formula & space group & method & remark & formation energy per atom [eV/atom] \\
\hline
ScAlIn & F-43m & r2SCAN+rVV10 & - & -0.20 \\
LaRhF6 & R-3 & AM05 & doubtful: it relaxed to a cell whose proportions differ from the given one's by over 8% & -2.93 \\
SrRhAl6 & P4/mmm & GGA-PBEsol & - & -0.41 \\
BeZnS$_2$ & P$\bar{4}$m2, No. 115 & SG4 & - & -0.85 \\
ZrVSn & I4/mmm, No. 139 & RPA@r2SCAN & - & -0.40 \\
Ta$_2$NbVN$_4$ & Pmm2, No. 25 & HSE & - & -1.26 \\
Au2CuSn & R3m & vdW-DF-cx & - & 0.05 \\
BaLaPd2 & P4/mmm & GAM & - & -0.51 \\
Mg2YZn4 & I4/mmm & PET-OMAD-S (machine-learned potential) & - & -0.24 \\
LiScAuAl & F-43m & PET-OMat-S (machine-learned potential) & - & -0.65 \\
MgCdHgSe$_3$ & P3m1, No. 156 & WC & doubtful: it includes the strain energy of another functional's geometry & -0.66 \\
NaGaSTe & Cc, No. 9 & PET-MAD-S 1.6+D3(BJ) (machine-learned potential) & - & -0.96 \\
BeZnGe$_2$As$_4$ & I$\bar{4}$, No. 82 & SevenNet-l3i5+D3(BJ) (machine-learned potential) & - & -0.14 \\
TiZr$_3$ & Pmm2, No. 25 & PET-OMAD-S (machine-learned potential) & - & 0.04 \\
Ti2NbAl5 & Pmmm & MS-B86bl & - & -0.40 \\
ScNi2Al & P4/mmm & r²SCAN & - & -0.54 \\
Ti$_5$S$_4$ & I4/m, No. 87 & GGA-PBEsol & - & -1.42 \\
Sr$_2$CaAg$_3$ & P4/mmm, No. 123 & r²SCAN & - & -0.24 \\
SrMg2Si2 & I4/mmm & r²SCAN & - & -0.38 \\
W$_2$IrRh$_5$ & Amm2, No. 38 & BEEF-vdW & - & -0.28 \\
Sc$_6$PtAuIn$_4$ & I4/mmm, No. 139 & GGA-PBEsol & - & -0.67 \\
B$_2$AsP & Cm, No. 8 & r2SCAN+D3(BJ) & doubtful: it includes the strain energy of another functional's geometry & -0.29 \\
CaInN & P4/nmm & r²SCAN & - & -0.71 \\
YGa3 & Pm-3m & TM & - & -0.61 \\